| Formula | Symmetry | Functional | Shear modulus [GPa] | Young's modulus [GPa] | Poisson ratio | Density [g/cm³] | Hydrostatic bulk modulus [GPa] | Universal anisotropy index |
|---|---|---|---|---|---|---|---|---|
| MgRh6SiP3 | P-6m2 | r2SCAN | 70.7 | 192 | 0.36 | 8.37 | 220 | 0.51 |
| Ti₄RhPd₃ | P4/mmm | r2SCAN | 62.5 | 167 | 0.34 | 8.33 | 173 | 0.76 |
| CaNi6P4 | P-6m2 | r2SCAN | 69.1 | 183 | 0.32 | 6.41 | 174 | 0.02 |
| Eu₂TiO₅ | Pnma | r2SCAN | 61.2 | 160 | 0.30 | 6.36 | 136 | 0.29 |
| AuInS | P2₁/c | r2SCAN | 23.6 | 62.3 | 0.32 | 8.22 | 37.1 | 4.6 |
| MgHfIn₂ | P4/mmm | r2SCAN | 50.5 | 126 | 0.24 | 8.49 | 81.8 | 0.02 |
| LaOsSi₃ | I4mm | r2SCAN | 69.4 | 175 | 0.26 | 7.48 | 123 | 0.02 |
| BaLa₂RuO₇ | P2₁/c | r2SCAN | 52.5 | 134 | 0.28 | 6.60 | 97.4 | 0.17 |
| SrLaGa₄ | P6/mmm | r2SCAN | 46.3 | 110 | 0.19 | 5.64 | 56.8 | 0.34 |
| Au4ZnSn | P2/m | r2SCAN | 14.3 | 41.1 | 0.43 | 14.6 | 96.6 | 2.5 |
| SrPt₆Ga₄ | P6̄m2 | r2SCAN | 52.5 | 142 | 0.36 | 13.9 | 165 | 0.02 |
| La2NiGeO6 | P21/c | r2SCAN+U | 81.5 | 210 | 0.29 | 7.11 | 167 | 0.08 |
| Gd8Sn3O8 | C2/m | r2SCAN | 45.2 | 116 | 0.29 | 7.72 | 90.5 | 0.04 |
| Y₆Mg₂₃Ga | Fm3̄m | r2SCAN | 26.0 | 65.1 | 0.25 | 2.63 | 43.7 | 1.1 |
| YPSe₂S₂ | P1̄ | r2SCAN+rVV10 | 12.6 | 32.3 | 0.28 | 3.80 | 20.9 | 2.8 |
| Ca₂MgCu₂ | Immm | r2SCAN | 18.1 | 47.4 | 0.31 | 3.35 | 41.3 | 0.76 |
| CaS2O7 | P-1 | r2SCAN | 10.5 | 27.1 | 0.29 | 2.13 | 14.9 | 5.9 |
| Ti₅Al₂C₃ MAX phase | - | r2SCAN | 132 | 310 | 0.17 | 4.16 | 159 | 0.03 |
| Ti₃Ni₂Ga₃ | P6̄2m | r2SCAN | 72.9 | 187 | 0.28 | 6.78 | 144 | 0.44 |
| ZnAu₂O₄ | I4₁/amd | r2SCAN | 28.7 | 77.6 | 0.35 | 8.76 | 59.2 | 3.4 |
| Au2NbAl | P4/mmm | r2SCAN | 55.0 | 149 | 0.35 | 12.8 | 170 | 1.2 |
| V₆FeGa | Pm3̄ | r2SCAN | 93.3 | 237 | 0.27 | 6.90 | 174 | 0.23 |
| C₂₄H₂₂O₄ | P1̄ | r2SCAN+rVV10 | 5.8 | 15.3 | 0.33 | 1.43 | 11.9 | 14 |
| Ca2Ni3PdP4 | P-4m2 | r2SCAN | 52.7 | 139 | 0.32 | 5.40 | 125 | 0.18 |